Computed values

1. a-InGaZnO4 (6.9 OH/nm²), band of the C-C stretch of CH3 bonded to C (mixed with the O-C stretch of CH bonded to two C and O; the lower in wavenumber of 2 such; one mode per cell) at the reacting site before the step O-AlMe(OiPr)* + H2O → O-Al(OH)(OiPr)* + CH4 (earlier: AlMe2(OiPr) monomer binds at O-H and loses Me as CH4), 1.2 nm² per periodic cell: r2SCAN+rVV10 (remark: such values missed their lab check in r2SCAN+rVV10; one small patch, and a learned potential made the glass) harmonic vibrational frequency 840 1/cm, harmonic freq. (deuterated, H → D) 729 1/cm
2. 4-atom Ru cluster adsorbed on Si(111) whose top Si atoms each carry one CH3, without surface reaction: r2SCAN+rVV10 (remark: this method missed its lab check; may include a change of the surface itself; an atom lies within the surface; the lowest form lies wholly beneath the top layer; the two forms lie at unlike depths, so it's no preference of shape; the flat form isn't level) ΔE(upright or heaped − flat-lying) 11.90 eV
3. zircon (ZrSiO4), La_Zr–H_i center, charge +1, spin 1/2, about C1 symmetry, nucleus: O with 1 Si at 1.60 Å, 1 Zr at 2.19 Å and 1 La at 2.40 Å, 2.6 Å from the atom with the most spin: r2SCAN on HSE06 geometries (remark: this charge is never the stable one) ¹⁷O CQ -3.39 MHz, integrated spin magnetization in the atom's Voronoi volume 0.051 electrons
4. In-Ga-Zn oxide (amorphous, 1:2:1 metal atomic ratio), In atom (bonded to 6 O; to 5 O without the defect; 3.60 Å from the defect) at an O vacancy holding one H (charge +1; as H on metal; the missing O was bonded to 1 In and 2 Ga; nearest metals Ga at 1.9 Å, In at 2.1 Å, Ga at 2.4 Å, Zn at 2.8 Å and In at 3.6 Å): LAK on r2SCAN geometries (remark: such values missed their lab check, which had only other elements; a learned potential made the glass) C_Q (e²qQ/h) of ¹¹⁵In 342 MHz
5. a-SiO2 surface with 4.1 Si-CH3 moieties per nm², one impact of a neutral 25 eV Ar atom, normal incidence, impact parameter 1.54 Å to O (3.2 Å below the top) and 1.40 Å to another O (5.8 Å below the top), slab at 0 K, at the instant of peak force on the projectile: r2SCAN molecular dynamics (remark: one trajectory, not a mean; a learned potential made the glass) total force on the impinging particle 27.1 eV/Å, projectile–nearest Si distance 1.69 Å, instantaneous penetration depth of the projectile from the topmost host atom (negative above it) 4.65 Å
6. bare (110) face of GaP, reaction GeH4(g) → GeH3* + H* (dissociative adsorption; GeH3 goes to the Ga atom and H to the P atom) at two bonded surface atoms (bare Ga and bare P), A_cell = 1.25 nm²: HSE06-D3(BJ)//r2SCAN+rVV10 (remark: r2SCAN+rVV10 missed its lab check on barriers) activation energy from the adsorbed state 1.25 eV, TS energy relative to isolated reactants 0.75 eV, ΔE‡_rev 1.07 eV, overall energy barrier (largest rise from any state to a subsequent one) 1.25 eV
7. α-Al2O3 (R-3c), Hf on Al's site next to Hf on Al's site, charge -1, spin 1/2, about Ci symmetry, nucleus: Al with 6 O at 1.84 to 2.00 Å, 2.91 Å from the atom with the most spin, mean of 2 alike: DD-PBE0 on HSE06 geometries (remark: the isotropic part lacks core polarization) isotropic hyperfine parameter a for ²⁷Al 8.63 MHz, ²⁷Al dipolar hyperfine coupling b (A∥ = a_iso + 2b) 0.39 MHz
8. TiSi2 (Fddd), random distribution of Ni on the Ti sublattice, Ti-site fraction 36%, overall site fraction 11.9/100: LDA on PBEsol geometries Fermi-level DOS per atom 0.39 states/(eV atom)
9. amorphous indium-zinc oxide (2:1 In:Zn), O atom (bonded to 1 In and 2 Zn at 1.92 to 2.08 Å), non-defective cell, melt-quench realization 4: r2SCAN (remark: such values missed their lab check; a learned potential made the glass) NQCC C_Q for ¹⁷O 4.17 MHz, asymmetry parameter η of the electric field gradient tensor 0.62
10. β-Ga2O3, S_O–V_Ga center, charge 0, spin 1/2, on the Ga site with 4 O at a mean 1.84 Å and the O site with 3 Ga at a mean 1.87 Å, about C1 symmetry, nucleus: Ga with 6 O at 1.95 to 2.13 Å, 3.43 Å from the atom with the most spin: PBEsol on HSE06 geometries (remark: a lower, rearranged state exists; the isotropic part lacks core polarization) gallium-69 contact hyperfine constant -25.0 MHz, ⁶⁹Ga anisotropic hyperfine parameter b (A∥ = a + 2b) 0.31 MHz
11. O vacancy near the interface of SiO2 on the polar faces of GaN, 1.2 Å into the amorphous SiO2 from interface 1, the Ga face, (0001), of GaN against SiO2, total charge +2, reaction: H in the O vacancy + H on a nearby anion → the vacancy + H2: HISS (remark: one path at one site in one model; not checked against measurements) barrier for the forward reaction 0.62 eV, activation energy for the reverse reaction, Ea,r 0.77 eV, reaction energy ΔEr (EFS − EIS) -0.15 eV
12. rutile GeO2 (P42/mnm), V_Ge-mediated Ta_Ge diffusion, path: the lowest for long-range travel along one line, charge -3: HSE06 (remark: not checked against measurements) activation energy for migration 4.21 eV, migration volume ΔVm = ∂Em/∂P 8.2 Å3, dE_m/dε for in-plane biaxial strain, (001) plane (ε > 0 in tension) -188 meV/%, minimum strain derivative of the migration barrier over orientations, uniaxial stress along [100] (tensile strain positive) -68 meV/%, (∂Em/∂ε)_max over orientations, uniaxial stress along [100], tension positive -36 meV/%
13. clean Au(111), ordered monolayer of the phosphonic acid C18H39O3P (R-PO(OH)2 → RPO3* + H2, R = octadecyl), 3.43 molecules per square nanometre, with 1 in the computational cell: rev-vdW-DF2 (remark: this kind of calculation missed its lab check; without the herringbone reconstruction) monolayer thickness (top atom of the uncoated surface to top atom of the molecules, excluding H) 18.0 Å
14. addition reaction MoOCl3 + SiH2Cl2 → Mo(SiH2ClO)Cl4 in the gas phase: PW6B95-D3(BJ)//ωB97X-D3(BJ) (remark: not checked against measurements) ΔH‡(298 K) relative to separated reactants on the doublet surface 46.0 kJ mol⁻¹
15. surface obtained by adding 13.3 Cl atoms per nm² to bare Al(110), recoil ejection of AlCl from the surface, kick along the outward normal to the group fragment of 1 Al and 1 Cl as a whole with ligands that it shared with its neighbours, which has 6 Al-Al and 1 Cl-Al bonds to the surface and whose Al lies 5.69 Å below the highest atom, 0.90 nm² cell at 0 K, one trajectory after a recoil of 6.039 eV, the departing fragment being the kicked atoms with any ligands that hung on them, less any that have broken away: r2SCAN molecular dynamics (remark: may be off, as the trajectory didn't conserve energy well) out-of-plane kinetic energy of the departing fragment at 643.1 fs 0.09 eV, out-of-plane kinetic energy of the departing fragment at 767.77 fs 0.14 eV, out-of-plane kinetic energy of the departing fragment at 892.43 fs 0.00 eV, out-of-plane kinetic energy of the departing fragment at 1013.2 fs 0.06 eV, out-of-plane kinetic energy of the departing fragment at 1017.1 fs 0.09 eV, out-of-plane kinetic energy of the departing fragment at 1032.68 fs 0.22 eV
16. the gas-phase protolysis NbHCl4 + H2 → NbH2Cl3 + HCl: ωB97X-D3(BJ) change in entropy from reactants to products at 298 K and 1 bar 40.1 J/(mol K), zero-point vibrational energy contribution to the heat of reaction 4.0 kJ mol⁻¹
17. H3O⁺-assisted cleavage of the Si–O bond by H3PO4 in water for the Si(OSiH3)(OH)F-OSiH3 cluster model of SiO2, 1 M pre-complexed etchant, +3 explicit H2O, associative route: PBE0-D3(BJ)/SMD//B3LYP-D4 (remark: this method missed its lab check; the change with temperature is unreliable) log10(k_Eyring/s⁻¹) per bond at 80 °C with 1 mol/L pre-associated etchant 0.9, log10(k_Eyring/s⁻¹) per bond at 160 °C with 1 mol/L pre-associated etchant 0.9
18. hydroxylated anatase TiO2(001) surface (4.7 terminal OH/nm²), band of the torsion of OH bonded to Ti (the lower in wavenumber of 2 such; 2 modes per cell), 1.3 nm² per periodic cell: r2SCAN+rVV10 (remark: not checked against measurements; the real surface's full reconstruction is left out) surface-normal component of the infrared intensity per cell 80 km/mol
19. 4H-SiC, Be_Si–P_C center, 4H polytype, charge 0, spin 1/2, on the hexagonal site of Si and the quasi-cubic site of C, about C1 symmetry, nucleus: P with 1 Be at 2.12 Å and 3 Si at 2.16 to 2.17 Å, part of the defect and with the most spin: DD-PBE0 on HSE06 geometries integrated spin magnetization in the atom's Voronoi volume 0.231 electrons
20. the third transition state in the aqueous cleavage of the Si-N bond of SiCl(OH)2-NHSiH3 (a cluster model of nitride with leftover Cl) by H2PO4⁻, 3 further explicit waters, etchant at 1 mol/L, associative path; at this point: Si-N breaks: ωB97M-V/SMD//B3LYP-D4 Wiberg bond index of the Si–N bond to the leaving group 0.14, IAO net charge q(Si) of the central atom 1.77 e, net atomic charge of the leaving N from IAO population analysis -1.00 e
21. A-type La2O3, Hf_La–H_i center, charge +2, C1 symmetry, local vibrational mode: the 3rd highest of 3 found about its light atoms, a bend or wag of H across its bond to O: HSE06 at r2SCAN's lattice harmonic frequency 968 1/cm
22. surface-hydroxylated m-ZrO2(001) (7.5 OH_br/nm²), surface Zr atom (bonded to 6 O, and to O of the adsorbate; 1.1 Å below the adsorbate-free surface's top heavy atom) beside reacted acetic acid (split into C2H3O2 (on Zr) and H (on O)), coverage 0.93 × 10¹⁴ cm⁻²: r2SCAN ΔSCF on r2SCAN+rVV10 geometries (remark: its lab check passed, but had no case like this; other products may be lower; less sure for a transition metal in a compound) Zr 3d5/2 binding energy shift relative to the substrate peak 0.34 eV, Zr 3d5/2 XPS shift due to initial-state effects, measured from the substrate's own peak 0.15 eV, Zr 3d5/2 final-state shift vs. the substrate line 0.19 eV
23. clean Rh(111), ordered monolayer of the carboxylic acid C12H24O2 (R-COOH → RCOO* + ½ H2, R = undecyl), 5.36 molecules per square nanometre, with 1 in the computational cell: BEEF-vdW on rev-vdW-DF2 geometries (remark: this kind of calculation missed its lab check; such changes were mostly too negative) work function change upon coating -1.54 eV
24. amorphous indium-zinc oxide (1:5 In:Zn), O atom (bonded to 4 Zn; 3.14 Å from the defect) at an O vacancy (charge 0; the missing O was bonded to 2 In and 2 Zn; nearest metals Zn at 1.7 Å, In at 1.9 Å, In at 2.3 Å, Zn at 2.3 Å and Zn at 2.9 Å): LAK on r2SCAN geometries (remark: such values missed their lab check; a learned potential made the glass; it may ionize in a larger cell) NQCC C_Q for ¹⁷O 3.91 MHz
25. Mg3CdTe4 (P-43m), Fe_Mg center, atomically ordered alloy: r2SCAN+rVV10 with HSE06 band edges (remark: this method missed its lab check) q_max (stable charge states) 1 e, lowest stable charge state q -1 e
26. Al4Sb3As (P-43m), Pt_Al center, atomically ordered alloy: r2SCAN+rVV10 with HSE06 band edges (remark: spin-orbit coupling matters here, and is left out; less sure for a partly filled d or f shell) (+1/0) defect level above the top of the valence band 0.46 eV, (+1/0) defect level below the bottom of the conduction band 0.96 eV, (0/-1) defect level above the top of the valence band 0.82 eV, (0/-1) defect level below the bottom of the conduction band 0.60 eV
27. in-plane migration of the substitutional Pd plus Ni-site vacancy pair along the Σ3 (111)[1-10] symmetric tilt boundary of NiAl with the CsCl structure: r2SCAN (remark: not checked against measurements) E_segr vs the same defect in bulk NiAl (<0 = bound) -0.43 eV
28. rutile SnO2, N_O–Nb_Sn center, charge 0, Cs symmetry, local vibrational mode: the only one, mainly a stretch of Nb-N: r2SCAN fraction of the mode's kinetic energy localized on the defect's N atom 0.78, squared amplitude of the normalized mass-weighted eigenvector on a Nb atom 1.86 Å from the defect N 0.04, angle of the mode eigenvector to the crystallographic c axis at the defect's nitrogen atom 56 degrees
29. Al(N(CH3)2)2Cp adsorbed on Al-terminated D023-ZrAl3(110): r2SCAN+rVV10//rev-vdW-DF2 (remark: the same calculation in rev-vdW-DF2 missed its lab check) formation energy referenced to the free CpAl(N(CH3)2)2 molecule -3.20 eV, formation energy referenced to solid Al and gas-phase CH4, NH3 and H2 7.25 eV
30. amorphous gallium-zinc oxide (2:1 Ga:Zn), Ga atom (bonded to 4 O; 2.62 Å from the defect) at interstitial H (charge +1; as a hydroxyl; nearest metals Ga at 2.4 Å, Ga at 2.5 Å, Zn at 2.5 Å, Ga at 2.6 Å and Ga at 3.4 Å): r2SCAN (remark: such values missed their lab check; a learned potential made the glass; includes a lasting rearrangement of the glass) C_Q (e²qQ/h) of ⁷¹Ga -19.4 MHz, asymmetry parameter η of the electric field gradient tensor 0.89
31. rhombohedral Bi2Te3 (R-3m), K on Bi's site: HSE06 r_min(K–Te), charge state q = 0 3.32 Å, Δr(K) from the lattice site, q = 0 0.29 Å, r_min(K–Te), charge state q = -2 3.33 Å, Δr(K) from the lattice site, q = -2 0.02 Å
32. the reaction Al(CH3)2Cl* → Al(CH3)Cl* + CH3* on Al/Co-terminated CoAl(110) precovered with 6.6 Cl per nm², 0.91 nm² cell: r2SCAN+rVV10//rev-vdW-DF2 (remark: the same calculation in rev-vdW-DF2 missed its lab check on clean surfaces' barriers; the energy of spin polarization is rev-vdW-DF2's; the program warned about an electronic state; the layer rearranges into a higher form than its reference, and a lower one may exist; any barrier to entering the layer is left out; the slab's lower magnetic state isn't used) Ea,app (from the gas-phase reactant) -0.13 eV